Calculated properties

hydrogenated amorphous silicon carbide (SiC:H) with 42% H (modelled as Si40C44H60), reaction Si-Si + CH3OH → Si-OCH3 + H-Si of one molecule with one Si-Si bond, at one 2.4 Å bond picked for a low transition state and for a low product, with the attacked Si bonded to 3 C and 1 Si, and the leaving Si to 3 C and 1 Si at angles of 96°, 101° and 118° to the bond, at the transition state | r2SCAN+rVV10 (remark: the glass is a bond-switching model) | imaginary wavenumber with the rest of the glass held still 1202 cm-1 | distance from the attacked Si to the leaving Si 2.72 Å | distance from the attacked Si to the molecule's O 2.01 Å | distance from the molecule's O to the transferred H 1.25 Å | distance from the leaving Si to the transferred H 1.77 Å
bridged organosilica glass (SiCOH) with 25% CH2 and 75% O bridges (simulated as Si32C16O48H32), reaction Si-C + CH3OH → Si-OCH3 + H-C of one molecule with one Si-C bond, at one 1.86 Å bond picked as typical, with the attacked Si bonded to 2 O and 2 C, and the leaving C to 2 H and 2 Si at angles of 108°, 110° and 118° to the bond, at the transition state | r2SCAN+rVV10 (remark: the glass is a bond-switching model) | imaginary wavenumber with the rest of the glass held still 958 cm-1 | distance from the attacked Si to the leaving C 2.30 Å | distance from the attacked Si to the molecule's O 1.90 Å | distance from the molecule's O to the transferred H 1.27 Å | distance from the leaving C to the transferred H 1.31 Å
amorphous phase of HfSiO4, reaction Si-O + H2S → Si-SH + H-O of one molecule with one Si-O bond, at one 1.66 Å bond picked as typical, with the attacked Si bonded to 4 O, and the leaving O to 1 Si and 2 Hf at angles of 100° and 101° to the bond, at the transition state | r2SCAN+rVV10 (remark: a learned potential made the glass; leaves out any barrier to the bond's final parting; a higher saddle may lie on the way) | imaginary wavenumber with the rest of the glass held still 500 cm-1 | distance from the attacked Si to the leaving O 1.77 Å | distance from the attacked Si to the molecule's S 2.35 Å | distance from the molecule's S to the transferred H 1.77 Å | distance from the leaving O to the transferred H 1.10 Å
amorphous phase of GeSe2, reaction Ge-Se + H2O → Ge-OH + H-Se of one molecule with one Ge-Se bond, at one 2.41 Å bond picked for a low transition state, with the attacked Ge bonded to 4 Se, and the leaving Se to 2 Ge at an angle of 108° to the bond, at the transition state | r2SCAN+rVV10 (remark: a learned potential made the glass; the highest of 2 saddles) | imaginary wavenumber with the rest of the glass held still 104 cm-1 | distance from the attacked Ge to the leaving Se 3.20 Å | distance from the attacked Ge to the molecule's O 2.08 Å | distance from the molecule's O to the transferred H 1.00 Å | distance from the leaving Se to the transferred H 2.35 Å
amorphous phase of GeSe, reaction Ge-Se + H2O → Ge-OH + H-Se of one molecule with one Ge-Se bond, at one 2.47 Å bond picked as typical, with the attacked Ge bonded to 2 Se and 2 Ge, and the leaving Se to 3 Ge at angles of 111° and 116° to the bond, at the transition state | r2SCAN+rVV10 (remark: a learned potential made the glass) | imaginary wavenumber with the rest of the glass held still 601 cm-1 | distance from the attacked Ge to the leaving Se 3.38 Å | distance from the attacked Ge to the molecule's O 1.89 Å | distance from the molecule's O to the transferred H 1.56 Å | distance from the leaving Se to the transferred H 1.54 Å
amorphous phase of Si4O5N2, reaction Si-N + HCl → Si-Cl + H-N of one molecule with one Si-N bond, at one 1.62 Å bond picked for a low transition state, with the attacked Si bonded to 4 N, and the leaving N to 2 Si at an angle of 142° to the bond, at the transition state | r2SCAN+rVV10 (remark: a learned potential made the glass; the attacked bond doesn't fully break) | imaginary wavenumber with the rest of the glass held still 155 cm-1 | distance from the attacked Si to the leaving N 1.65 Å | distance from the attacked Si to the molecule's Cl 3.18 Å | distance from the molecule's Cl to the transferred H 1.43 Å | distance from the leaving N to the transferred H 1.54 Å
porous methylated silica glass (SiCOH) containing two CH3 groups per three Si (modeled by Si27C18O45H54), reaction Si-CH3 + HBr → Si-Br + CH4 of one molecule with one Si-CH3 bond, at one 1.84 Å bond picked for a low transition state, with the attacked Si bonded to 3 O and 1 C, and the leaving C to 3 H and 1 Si at angles of 111°, 111° and 112° to the bond, at the transition state | r2SCAN+rVV10 (remark: the glass is a bond-switching model) | imaginary wavenumber with the rest of the glass held still 196 cm-1 | distance from the attacked Si to the leaving C 2.28 Å | distance from the attacked Si to the molecule's Br 3.03 Å | distance from the molecule's Br to the transferred H 2.13 Å | distance from the leaving C to the transferred H 1.19 Å
Si46N32C26H28 model of a-SiCN:H at 21 at% H, reaction Si-H + H2 → Si-H + H2 of one molecule with one Si-H bond, at one 1.49 Å bond picked as typical, with the attacked Si bonded to 1 H, 2 N and 1 C, and the leaving H to 1 Si, at the transition state | r2SCAN+rVV10 (remark: the glass is a bond-switching model; other bonds change too) | imaginary wavenumber with the rest of the glass held still 1318 cm-1 | distance from the attacked Si to the leaving H 1.81 Å | distance from the attacked Si to the molecule's attacking H 1.69 Å | distance from the molecule's attacking H to the transferred H 1.13 Å | distance from the leaving H to the transferred H 0.99 Å
amorphous SiBCN with 8% H (modelled as Si28B24N54C8H10), reaction B-N + CH3OH → B-OCH3 + H-N of one molecule with one B-N bond, at one 1.44 Å bond picked as typical, with the attacked B bonded to 2 N and 1 C, and the leaving N to 2 B and 1 Si at angles of 117° and 121° to the bond, at the transition state | r2SCAN+rVV10 (remark: the glass is a bond-switching model; the attacked bond doesn't fully break) | imaginary wavenumber with the rest of the glass held still 986 cm-1 | distance from the attacked B to the leaving N 1.61 Å | distance from the attacked B to the molecule's O 1.58 Å | distance from the molecule's O to the transferred H 1.32 Å | distance from the leaving N to the transferred H 1.21 Å